At the HSE level, K3NdIr2O9 (P-3m1) (remark: 4f levels left out) shows a band gap by HSE06 of 1.70 eV. According to r²SCAN, Zr2MnCo2Ga (R-3m) (remark: the magnetic order is undecided) has a net magnetic moment of 0.1 μB per atom. At the HSE level, YAcS3 (Pnma) shows a calculated band gap of 1.7 eV. At the r²SCAN level, Rb2Ag4S3 (C2/m) shows a formation energy of -0.6 eV per atom. According to r2SCAN+rVV10, NH4CdCl3-type RbPbI3 has a bulk modulus of 17 GPa. At the HSE level, Co3(SeO4)(OH)5 (Cm) shows a band gap by HSE06 of 3.61 eV. At the GGA-PBE level, GdPtSn (P-62m) shows a density of 11.62 g/cm³, a cohesive energy of 5.21 eV/atom and a states at Fermi level of 0.35 per eV per atom. At the r²SCAN level, LiCdRe3N6 (R3) shows a calculated band gap of 0.6 eV.